DFT results

compound; space group; system; functional; remark; result; experiment
FePt2Ni8; -; (100)-cut slab, ca. 12 Å thick, in the ordered crystal's own setting, outermost Pt sites occupied by Co; AM05; -; total magnetic moment per atom 0.91 Bohr magnetons per atom; -
tetragonal Ta2Ru; I4/mmm, #139; (001)-oriented surface, 4.8 Å thick layer; HISS+SOC; doubtful: it includes the strain energy of another functional's geometry; E_surf 4.20 J m-2; -
LaRhIn2; Cmcm; (001) surface, 15.8 Å film; HISS; doubtful: it includes the strain energy of another functional's geometry; E_surf 1.28 J m-2; -
cubic Cs2KRhCl6; Fm-3m, #225; -; r2SCAN meta-GGA; -; direction-averaged hole mass mh (harmonic mean) 3.990 m₀; -
monoclinic Bi7SbS12; Pm, #6; -; PET-OMAD-S+D3(BJ) (machine-learned potential); -; cell volume per atom 22.8 Å3/atom; -
monoclinic Fe2P2O7; C2/m, #12; Ge-for-P substitution (Ge(P)), substitution level 1/6; vdW-DF-cx; doubtful: it includes the strain energy of another functional's geometry; ΔE_sub 1.26 eV; -
monoclinic TiHf2TaSe8; P2/m, #10; Cl-for-Se substitution (Cl(Se)) (site 2 of 4), substitution level 1/16; r2SCAN+D3(BJ); doubtful: a reported test of magnetic order or of stability may not show what is said of it; mean dopant–neighbour distance over the 3 closest atoms 2.683 Å; -
Zr2FePtSbAs; Cc; -; HSE06 hybrid DFT; -; ΔH_mix relative to Zr2FePtSb2 (I-42d) and Zr2FePtAs2 (I-42d) 20.95 meV/atom; -
tetragonal Ag5Cu2; I4/mmm, #139; neutral Ag self-interstitial (Ag(i)), silver-rich, 35 atoms/cell; r2SCAN+D3(BJ)-ATM; -; formation enthalpy 2.38 eV; -
rhombohedral Ni6ZnGa8; R-3, #148; (0001)-oriented surface, 9.7 Å thick layer; DFT (PBEsol); -; near-Fermi-level density of states (DOS, window half-width ≈ 0.2 eV) 0.322 states/eV per atom; -
orthorhombic MoPt2Si3; Pmc2_1, #26; Sn-for-Si substitution (Sn(Si)) (next to 1 Mo, 5 Pt and 2 Si), substitution level 1/12; DFT-LDA; doubtful: it includes the strain energy of another functional's geometry; ΔE_sub 1.06 eV; -
triclinic CuS2C2O6F6; P-1, #2; -; r2SCAN+D4; doubtful; electron band mass 5.51 m₀; -
orthorhombic As2S3; Pnma, #62; -; LC-ωPBE; -; "theoretical largest spacing between adjacent energy levels near the Fermi level 5.913 eV; theoretical HOMO-LUMO energy gap ΔEHL 5.913 eV"; As2S3 (amorphous): optical gap 2.34 eV (optical absorption)
rhombohedral NdAlH6; R-3m, #166; (11-20)-oriented surface, 6.3 Å thick layer; r2SCAN meta-GGA; -; E_surf 0.12 J m-2; -
trigonal Ba2SeH2; P-3m1, #164; (10-11)-oriented surface, 10.4 Å thick layer; SCAN+rVV10; -; VBM depth below vacuum 3.14 eV; -
tetragonal Zr2Ta2Rh; I4/mmm, #139; -; r2SCAN meta-GGA; -; "unit cell dimension a 3.333 Å; length of lattice vector c 16.83 Å; density 11.50 g/cm^3; ⟨dNN⟩ 2.838 Å; shortest interatomic distance 2.804 Å"; -
CaAl2Se4; I422; -; WC; -; theoretical minimum direct band gap 2.767 eV; -
NbWS2Te2; -; Cl-for-S substitution (Cl(S)) (next to 2 Nb and 1 W) in a sheet, substitution level 1/12; DFT (PBEsol); doubtful: the cells may differ in a second way, such as a distortion that only some of them made, so their differences needn't come from the stated change; near-Fermi-level density of states (DOS, window half-width ≈ 0.4 eV) 0.488 states/eV per atom; -
HfNb2B4; Immm; -; r2SCAN meta-GGA; -; near-Fermi-level density of states (DOS, window half-width ≈ 0.4 eV) 0.167 states/eV per atom; -
CsAgBr2; -; (100)-cut slab, thickness ≈ 10 Å, Li substituted for the outermost Ag; HSEsol; -; VBM depth below vacuum 6.09 eV; -
tetragonal Cu3Ga3SiSe8; P-4, #81; Mn-for-Cu substitution (Mn(Cu)) (site 2 of 2), substitution level 1/6; r2SCAN meta-GGA; doubtful: the moment doesn't fit the electron count, so bands are partly filled on this k-mesh; "net μ_spin per cell 4.223 μ_B; maximum local spin moment 4.144 μ_B"; -
FrAt; Pm-3m; I substituting for At, 1 in 16; mBEEF; -; "theoretical largest spacing between adjacent energy levels near the Fermi level 3.416 eV; theoretical HOMO-LUMO energy gap ΔEHL 3.416 eV"; -
KC; I41/acd; B substituting for C, 1 in 16; HSE06 hybrid DFT; -; "unit cell dimension a 7.645 Å; length of lattice vector c 14.64 Å; average nearest-neighbor distance at the doped site 1.378 Å; ΔV_atom/V_atom 1.108 %"; -
Si4SeS3; P1; -; HSE06 hybrid DFT; -; theoretical energy band gap 0.88 eV; -
KGeF2Cl; P21/m; (010) surface, 5.9 Å film; HSE06 hybrid DFT; -; theoretical minimum direct band gap 5.160 eV; -
triclinic Ca2Ru3O8; P1, #1; N-for-O substitution (N(O)) (site 7 of 8), substitution level 1/16; r2SCAN+rVV10; doubtful: it includes the strain energy of another functional's geometry; ΔE_sub 2.74 eV; -
monoclinic Sr2CuGe2; C2/m, #12; -; DFT (PBEsol); -; "near-Fermi-level density of states (DOS, window half-width ≈ 0.2 eV) 0.488 states/eV per atom; shear modulus (VRH average) 28.46 GPa; Hill-averaged Young's modulus 71.07 GPa; Poisson's ratio νH in the Hill approximation 0.249; longitudinal acoustic velocity (polycrystalline average) 4.044 km s⁻¹; polycrystalline shear wave velocity 2.339 km s⁻¹"; -
MgTi; P4/nmm; Zn substituting for Mg, 1 in 18; r2SCAN meta-GGA; -; near-Fermi-level density of states (DOS, window half-width ≈ 0.4 eV) 0.609 states/eV per atom; -
tetragonal NbMnPt14; P4/mmm, #123; neutral Pt monovacancy (V(Pt)) (site 5 of 5), 32-atom supercell; r2SCAN+rVV10; -; "near-Fermi-level density of states (DOS, window half-width ≈ 0.4 eV) 0.948 states/eV per atom; spin polarization ratio near the Fermi energy 6.25 %; maximum local spin moment 4.179 μ_B"; -
rhombohedral MgHg4Te5; R3m, #160; (010)-oriented surface, 6.9 Å thick layer; HSE06 hybrid DFT; doubtful: the cell's symmetry or starting geometry may have kept it from a lower structure; VBM depth below vacuum 5.45 eV; -
tetragonal Hf4Pd; I4/mmm, #139; (110)-oriented surface, 9.0 Å thick layer; MVS; -; near-Fermi-level density of states (DOS, window half-width ≈ 0.2 eV) 0.765 states/eV per atom; -
Au2Ag8Zn; -; (001)-cut slab, ca. 12 Å thick, in the ordered crystal's own setting, outermost Ag sites occupied by Cd; rMS-RPBEl; -; near-Fermi-level density of states (DOS, window half-width ≈ 0.2 eV) 0.292 states/eV per atom; -